DFT results

Calculations on BaNd$_2$ZnO$_5$ (I4/mcm, No. 140) with DFT-r2SCAN yield a density of 7.16 g/cm^3 and a decomposition energy (negative if stable) of -24 meV atom⁻¹.

Calculations on brannerite cadmium metavanadate with r2SCAN+rVV10 yield a density of 4.89 g/cm^3, a decomposition energy (negative if stable) of -25 meV atom⁻¹ and a cohesive energy of 5.49 eV per atom. When CdV2O6 (C2/m) is measured, the density is 4280 kg/m³.

Calculations on LiLu$_2$Al (Fm$\bar{3}$m, No. 225) with DFT-r2SCAN yield a density of 7.15 g/cm^3, a decomposition energy (negative if stable) of 27 meV atom⁻¹, a cohesive energy of 3.67 eV per atom and a density of states at the Fermi energy of 0.59 per eV per atom.

With DFT-r2SCAN, we obtain for LiCaGe (Pnma) a density of 3.08 g/cm^3, a decomposition energy (negative if stable) of 70 meV atom⁻¹, a cohesive energy of 3.04 eV per atom and a density of states at the Fermi energy of 0.58 per eV per atom.

Calculations on LiNi$_3$Sn$_2$ (P6/mmm, No. 191) with DFT-r2SCAN yield a density of 7.13 g/cm^3, a decomposition energy (negative if stable) of 104 meV atom⁻¹, a cohesive energy of 3.82 eV per atom and a density of states at the Fermi energy of 0.39 per eV per atom.

With DFT-r2SCAN, we obtain for LiZn$_2$Al (Pmmn, No. 59) a density of 4.75 g/cm^3, a decomposition energy (negative if stable) of 0 meV atom⁻¹, a cohesive energy of 2.19 eV per atom and a density of states at the Fermi energy of 0.16 per eV per atom.

Calculations on Na$_2$NiP$_2$ (Cmcm, No. 63) with r2SCAN+rVV10 yield a density of 2.93 g/cm^3, a decomposition energy (negative if stable) of 31 meV atom⁻¹ and a cohesive energy of 3.36 eV per atom.

Calculations on NbSb (P63/mmc) with r2SCAN+rVV10 yield a density of 8.51 g/cm^3, a decomposition energy (negative if stable) of 151 meV atom⁻¹, a cohesive energy of 5.00 eV per atom and a density of states at the Fermi energy of 0.40 per eV per atom.

With DFT-r2SCAN, we obtain for Li$_2$Th(CN$_2$)$_3$ (P3$_1$12, No. 151) a density of 3.93 g/cm^3 and a cohesive energy of 5.79 eV per atom.

Calculations on Pb$_2$(CN$_2$)S (P2$_1$/m, No. 11) with DFT-r2SCAN yield a density of 6.63 g/cm^3, a decomposition energy (negative if stable) of 61 meV atom⁻¹ and a cohesive energy of 4.46 eV per atom.

With DFT-r2SCAN, we obtain for Cs$_2$IrBr$_6$ (Fm$\bar{3}$m, No. 225) a density of 5.02 g/cm^3 and a cohesive energy of 3.00 eV per atom.

With r2SCAN+rVV10, we obtain for ZnNbOCl4 (Cm) a density of 3.47 g/cm^3, a decomposition energy (negative if stable) of 17 meV atom⁻¹ and a cohesive energy of 4.17 eV per atom.

With DFT-r2SCAN, we obtain for NaLi3Au2In2 (P-4m2) a density of 7.65 g/cm^3, a decomposition energy (negative if stable) of 30 meV atom⁻¹, a cohesive energy of 2.63 eV per atom and a density of states at the Fermi energy of 0.33 per eV per atom.

Calculations on Lu$_5$YNiCu$_3$ (P4mm, No. 99) with DFT-PBEsol yield a density of 9.88 g/cm^3 and a density of states at the Fermi energy of 0.74 per eV per atom.

With DFT-PBE, we obtain for KNaSe3 (Cmc21) a density of 3.46 g/cm^3, a decomposition energy (negative if stable) of 27 meV atom⁻¹ and a cohesive energy of 2.68 eV per atom.

Calculations on Tl$_2$TiS$_2$ (P$\bar{3}$m1, No. 164) with r2SCAN+rVV10 yield a density of 7.69 g/cm^3, a decomposition energy (negative if stable) of 53 meV atom⁻¹, a cohesive energy of 4.09 eV per atom and a density of states at the Fermi energy of 0.67 per eV per atom.

With DFT-r2SCAN, we obtain for Ca3Y(BO3)3 (Cm) a density of 3.29 g/cm^3 and a cohesive energy of 6.58 eV per atom.

With r2SCAN+rVV10, we obtain for KTlO (C2/m, No. 12) a density of 6.33 g/cm^3, a decomposition energy (negative if stable) of -95 meV atom⁻¹ and a cohesive energy of 3.17 eV per atom.

With DFT-r2SCAN, we obtain for BeAl$_2$S$_4$ (I$\bar{4}$, No. 82) a density of 2.37 g/cm^3, a decomposition energy (negative if stable) of 8 meV atom⁻¹ and a cohesive energy of 4.50 eV per atom.

Calculations on RbAgHfTe$_3$ (P2$_1$/m, No. 11) with r2SCAN+rVV10 yield a density of 6.57 g/cm^3, a decomposition energy (negative if stable) of -17 meV atom⁻¹ and a cohesive energy of 3.94 eV per atom.

With DFT (LDA), we obtain for Cu3Au-type Pt$_3$Sn a density of 18.55 g/cm^3 and a density of states at the Fermi energy of 0.31 per eV per atom.

With DFT-r2SCAN, we obtain for RePCl (P2$_1$/c, No. 14) a density of 7.42 g/cm^3, a decomposition energy (negative if stable) of 180 meV atom⁻¹ and a cohesive energy of 4.53 eV per atom.

With DFT-r2SCAN, we obtain for Hf$_3$SiO$_8$ (Cm, No. 8) a density of 9.06 g/cm^3, a decomposition energy (negative if stable) of 57 meV atom⁻¹ and a cohesive energy of 7.44 eV per atom.

With DFT-r2SCAN, we obtain for Ca$_2$La$_2$N$_3$ (R$\bar{3}$m, No. 166) a density of 4.46 g/cm^3, a decomposition energy (negative if stable) of 13 meV atom⁻¹, a cohesive energy of 5.01 eV per atom and a density of states at the Fermi energy of 0.13 per eV per atom.